Calculations on SrO2 (Immm) (ε_[100] = -1%, uniaxial) with DFT-HSE06 yield a lattice constant a of 4.166 Å, a lattice constant b of 4.476 Å, a lattice constant c of 4.915 Å, a density of 4.334 g/cm³, a mean distance to the nearest neighbour of 1.841 Å and a shortest distance from O to its first shell of neighbours of 1.479 Å. Experimentally, unstrained SrO2 (tetragonal, I4/mmm) has a density of 4.78 g/cm³ (298 K).
Calculations on AgCuMn2O4 (P-6m2) with DFT-PBEsol (remark: not the ground state) yield a density of 6.162 g/cm³, a mean distance to the nearest neighbour of 1.943 Å, a lattice constant a of 3.021 Å, a lattice constant c of 11.77 Å and a mean distance from the Mn site to its 6 nearest neighbours of 2.005 Å.
With ωB97X, we obtain for Sc2SeS2 (Pm) a theoretical band gap of 6.67 eV.
With DFT-HSE06, we obtain for BeO (P42/mnm) (+2% biaxial strain in the (110) plane, other dimensions held) a theoretical smallest direct gap of 8.647 eV. Experimentally, unstrained BeO (P63mc) has a band gap of 10.6 eV.
Calculations on Sc6Ga2N (Fm-3m) (-0.5% biaxial strain in the (001) plane) with DFT-r2SCAN yield a resistivity from phonons at 300 K (in the basal plane) of 73.96 μΩ cm, a resistivity from phonons at 300 K (along c) of 74.27 μΩ cm, an electron-phonon coupling constant λ of 0.457 and an electrons' mean free path at 300 K of 2.823 nm.
Calculations on Pd2AgZn (Fm-3m) (pressurized to 12 GPa) with DFT-HSE06 yield a density of states within about 0.2 eV of the Fermi level of 0.121 states/eV per atom.
Calculations on ZrGaAl2 (I4/mmm) (at 10 GPa) with DFT-HSE06 (remark: without LO-TO splitting) yield a highest zone-center phonon of 339 cm⁻¹.
Calculations on Pd5SnSe2 (I4/mmm) (+3% (001) biaxial strain) with rVV10 (remark: without LO-TO splitting) yield a highest zone-center phonon of 195 cm⁻¹.
With DFT-HSE06, we obtain for B3N2P (I-4m2) (pressurized to 12 GPa) a theoretical band gap of 2.29 eV.
Calculations on BaSr2Pb3Se5S (P1) with DFT-PBEsol yield an electron effective mass of 0.22 electron masses.
With HISS, we obtain for AsNS2F6 (C2/m) (pressurized to 1.5 GPa) a theoretical band gap of 3.48 eV.
With BEEF-vdW, we obtain for Hf2Zr2VMoNi2 (I4mm) (remark: doubtful) a formation energy of -0.20 eV per atom.
Calculations on Co2P2O7 (C2/m) with rev-vdW-DF2+U yield a magnetic moment of 0.54 μB per atom.
With PET-OMAD-S (machine-learned potential), we obtain for zircon-type ScVO4 (I41/amd) a mean lattice thermal conductivity at 300 K of 3.703 W/(m K), a lattice thermal conductivity across the c axis at 300 K of 3.652 W/(m K), a lattice thermal conductivity along the c axis at 300 K of 3.803 W/(m K) and a mean lattice thermal conductivity at 300 K with a single isotope of each element of 3.706 W/(m K).
Calculations on Ga3Al4Sb7 (I-4m2) with PET-MAD-S 1.6+D3(BJ) (machine-learned potential) yield a shear modulus (Hill average) of 27.13 GPa, a Young's modulus (Hill average) of 69.35 GPa, an elastic constant C11 of 94.21 GPa, an elastic constant C12 of 21.67 GPa, an elastic constant C13 of 40.18 GPa and an elastic constant C33 of 75.87 GPa.
With DFT-r2SCAN, we obtain for ordered CuGa0.5Al0.5Te2 (I-42m) (in the Cu2InAlTe4 lattice) a mean distance to the nearest neighbour of 2.634 Å and a mean distance from the Ga site to its 4 nearest neighbours of 2.705 Å.